Computed values

With r2SCAN+D3(BJ), we obtain for the (10-10) face of Ti2CuAl3 (space group P63/mmc, no. 194) (8.9 Å film) a theoretical E_gap of 0.0 eV. Calculations on the (110) face of KO (dipotassium peroxide) (space group Cmce, no. 64) (9.6 Å film) with DFT-PBEsol yield a theoretical E_gap of 1.5 eV. With SCAN, we obtain for the (11-20) face of AgBr3 (space group R-3m, no. 166) (4.2 Å film) a theoretical E_gap of 1.3 eV. Calculations on a (101) thin film of Mg2HfZn3 (about 12 Å thick ({310} on the underlying cubic axes), with In for the outermost Mg) with DFT-HSE06 yield a theoretical E_gap of 0.0 eV. With DFT (LDA), we obtain for a sheet of ZrPt2S2Se4 (space group Cm) (4 layers) a theoretical E_gap of 0.6 eV. With AM05, we obtain for BaAu3Ge (space group I4mm, no. 107) a theoretical E_gap of 0.0 eV. Calculations on the (001) surface of K2UO4 (space group I4/mmm) (19.8 Å film) with r2SCAN+SOC yield a theoretical E_gap of 1.7 eV. Calculations on the (100) face of Pt4Ni3Sn (space group I4/mmm, no. 139) (9.7 Å film) with DFT-HSE06 yield a theoretical E_gap of 0.0 eV. With r2SCAN+SOC, we obtain for YMnFeSi2 (space group I-4m2, no. 119) a theoretical E_gap of 0.0 eV. Calculations on the (010) face of RbCo3O6 (space group C2/m, no. 12) (16.8 Å film) with WC yield a theoretical E_gap of 0.0 eV. Calculations on the (11-20) surface of Sr2FeAuO6 (space group R-3) (5.6 Å film) with DFT-HSE06 (remark: not the ground state) yield a theoretical E_gap of 0.9 eV. With DFT-r2SCAN, we obtain for AuAg2In (space group I-4m2, no. 119) a theoretical E_gap of 0.0 eV.